Q: What does MACE-MPA-0 (machine-learned potential) give for trigonal Ti₃W₃Al₂C₄ (P3m1) (-1.6% uniaxial strain parallel to [0001])?
A: The ΔE vs. the undeformed cell is 3.394 meV atom⁻¹ and the uniaxial stress (tension positive) is -5.475 GPa.

Q: What does PET-OMAD-S (machine-learned potential) give for triclinic Zn₃SnHg₂S₆ (P1) (-3.6% uniaxial strain parallel to [100])?
A: The ΔE vs. the undeformed cell is 3.933 meV atom⁻¹ and the uniaxial stress (tension positive) is -1.384 GPa.

Q: What does CHGNet 0.3.0 (machine-learned potential) give for monoclinic AlInBi₄Se₈ (P2/m) (-2% uniaxial strain parallel to [100])?
A: The ΔE vs. the undeformed cell is 0.657 meV atom⁻¹ and the uniaxial stress (tension positive) is -0.366 GPa.

Q: What does r2SCAN+D3(BJ) give for rhombohedral Sc₂CF₂ (R-3m) ([11-20]–[0001] shear strain: +1.5%)?
A: The ΔE vs. the undeformed cell is 0.126 meV atom⁻¹ and the shear component of the stress tensor is 0.224 GPa.

Q: What does CHGNet 0.3.0 (machine-learned potential) give for trigonal CdSnS (P3m1) ((0001) in-plane biaxial strain of +2.4%)?
A: The ΔE vs. the undeformed cell is 1.914 meV atom⁻¹ and the avg. in-plane stress (+ = tension) is 0.481 GPa.

Task: estimate the MACE-MPA-0 (machine-learned potential) result for tetragonal RuIn₃ (P4₂/mnm) (-0.8% uniaxial strain parallel to [100]).
Answer: ΔE vs. the undeformed cell 0.533 meV atom⁻¹ and uniaxial stress (tension positive) -0.932 GPa

Task: estimate the PET-MAD-S 1.6 (machine-learned potential) result for orthorhombic Ag₂SnSSe₂ (Cmc2₁) ([010]–[100] shear strain: +3.38%).
Answer: ΔE vs. the undeformed cell 0.635 meV atom⁻¹ and shear component of the stress tensor 0.232 GPa

Task: estimate the bond-order (force field) result for SC16 GaAs (Pa-3) (+1% uniaxial strain along [110]).
Answer: ΔE vs. the undeformed cell -49.98 meV atom⁻¹ and uniaxial stress (tension positive) 1.916 GPa

Task: estimate the SevenNet-0 (machine-learned potential) result for rhombohedral Eu₂PBr (R-3m) (-1% uniaxial strain parallel to [11-20]).
Answer: ΔE vs. the undeformed cell 0.440 meV atom⁻¹ and uniaxial stress (tension positive) -0.477 GPa

Q: What does SOGGA give for monoclinic Pb₃Sn₃Se₄Te₂ (C2/m) ([010]–[001] shear strain: +6.75%)?
A: The ΔE vs. the undeformed cell is 6.156 meV atom⁻¹ and the shear component of the stress tensor is 0.942 GPa.

Q: What does MACE-MPA-0 (machine-learned potential) give for monoclinic Y₃Lu₃Ta₂O₁₄ (C2) ([010]–[001] shear strain: +1.2%)?
A: The ΔE vs. the undeformed cell is 0.576 meV atom⁻¹ and the shear component of the stress tensor is 1.158 GPa.

Task: estimate the MACE-MPA-0 (machine-learned potential) result for monoclinic Ca₄FeNi₂C₅ (C2/m) ((001) in-plane biaxial strain of -1.5%) (remark: not the ground state).
Answer: ΔE vs. the undeformed cell 2.152 meV atom⁻¹ and avg. in-plane stress (+ = tension) -1.515 GPa

Q: What does PBEsol+D3(BJ) give for Ag (Fm-3m) (+0.75% biaxial strain in the (111) plane) (remark: doubtful: the k-mesh, or the interpolation on it, may be too coarse)?
A: The ΔE vs. the undeformed cell is 1.222 meV atom⁻¹ and the avg. in-plane stress (+ = tension) is 1.809 GPa.

Task: estimate the MACE-MPA-0 (machine-learned potential) result for tetragonal RbCuMnTe₂ (I-4m2) (-2.4% uniaxial strain parallel to [001]).
Answer: ΔE vs. the undeformed cell 1.331 meV atom⁻¹ and uniaxial stress (tension positive) -0.582 GPa

Q: What does EAM (force field) give for L10 NiPt ((100) in-plane biaxial strain of -1.2%)?
A: The ΔE vs. the undeformed cell is 2.956 meV atom⁻¹ and the avg. in-plane stress (+ = tension) is -3.116 GPa.

Q: What does BEEF-vdW give for Ta2Se (P4/nmm) (-2% biaxial strain in the (001) plane) (remark: doubtful)?
A: The ΔE vs. the undeformed cell is 15.09 meV atom⁻¹.

Task: estimate the PET-OMat-S (machine-learned potential) result for tetragonal SRO (I4/mcm) ((100) in-plane biaxial strain of -1.2%).
Answer: ΔE vs. the undeformed cell 2.866 meV atom⁻¹ and avg. in-plane stress (+ = tension) -3.111 GPa

Task: estimate the PBEsol result for Ge2SeTe (Cm) (+3% biaxial strain in the (001) plane).
Answer: ΔE vs. the undeformed cell 9.321 meV atom⁻¹ and avg. in-plane stress (+ = tension) 2.020 GPa

Q: What does SevenNet-0 (machine-learned potential) give for orthorhombic YLu₂TaO₇ (Cmcm) ((001) in-plane biaxial strain of +2.25%)?
A: The ΔE vs. the undeformed cell is 11.18 meV atom⁻¹ and the avg. in-plane stress (+ = tension) is 6.033 GPa.

Task: estimate the r²SCAN result for a 2D sheet of Ge₂S₃Te (biaxially strained in plane by +1.6%) (remark: doubtful).
Answer: ΔE vs. the undeformed cell 5.518 meV atom⁻¹

Q: What does r²SCAN give for tetragonal In₃Ga₂Sb₅ (I-4m2) ([110]–[001] shear strain: +4.5%)?
A: The ΔE vs. the undeformed cell is 6.756 meV atom⁻¹ and the shear component of the stress tensor is 1.478 GPa.

Q: What does PBEsol give for tetragonal perovskite strontium hafnate (+1.5% uniaxial strain parallel to [110])?
A: The ΔE vs. the undeformed cell is 2.394 meV atom⁻¹ and the uniaxial stress (tension positive) is 3.993 GPa.

Q: What does PET-OMAD-S+D3(BJ) (machine-learned potential) give for tetragonal Cs₂HI (P4/mbm) ((001) in-plane biaxial strain of +1%)?
A: The ΔE vs. the undeformed cell is 0.581 meV atom⁻¹ and the avg. in-plane stress (+ = tension) is 0.246 GPa.

Task: estimate the PBEsol result for trigonal MgHg₅Te₆ (P3m1) (+0.5% uniaxial strain parallel to [11-20]).
Answer: ΔE vs. the undeformed cell 0.077 meV atom⁻¹ and uniaxial stress (tension positive) 0.159 GPa

Task: estimate the r2SCAN+D4 result for rhombohedral Sb₂Se₂Te (R-3m) (+2% axial strain along [0001] at fixed cross-section).
Answer: ΔE vs. the undeformed cell 0.979 meV atom⁻¹ and uniaxial stress (tension positive) 0.571 GPa

Q: What does OFR2 give for fct CoPt ((001) in-plane biaxial strain of -0.75%) (remark: doubtful)?
A: The ΔE vs. the undeformed cell is 1.883 meV atom⁻¹.

Task: estimate the CHGNet 0.3.0 (machine-learned potential) result for tetragonal Zr₅Te₄ (I4/m) (+2% uniaxial strain parallel to [100]).
Answer: ΔE vs. the undeformed cell 0.921 meV atom⁻¹ and uniaxial stress (tension positive) 0.560 GPa

Task: estimate the PET-MAD-S 1.6 (machine-learned potential) result for A15 V3Sn (Pm-3n) (-3.6% uniaxial strain along [111]).
Answer: ΔE vs. the undeformed cell 7.017 meV atom⁻¹ and uniaxial stress (tension positive) -3.864 GPa

Task: estimate the rSCAN result for tetragonal platinum monosulfide (P4₂/mmc) ((001)-plane biaxial strain: +1.5%, cell clamped out of plane).
Answer: ΔE vs. the undeformed cell 6.645 meV atom⁻¹ and avg. in-plane stress (+ = tension) 3.835 GPa

Q: What does r2SCAN+D3(BJ) give for zinc-blende indium(III) nitride ([110]–[001] shear strain: +2.25%)?
A: The ΔE vs. the undeformed cell is 2.025 meV atom⁻¹ and the shear component of the stress tensor is 1.881 GPa.

Task: estimate the PET-OMat-S (machine-learned potential) result for orthorhombic Hf₃TiTa₄Si₄ (Amm2) (-3% uniaxial strain parallel to [010]).
Answer: ΔE vs. the undeformed cell 17.15 meV atom⁻¹ and uniaxial stress (tension positive) -10.79 GPa

Q: What does PET-OMat-S (machine-learned potential) give for monoclinic CaPdGa (P2₁/c) ((100) in-plane biaxial strain of +2%)?
A: The ΔE vs. the undeformed cell is 3.382 meV atom⁻¹ and the avg. in-plane stress (+ = tension) is 1.216 GPa.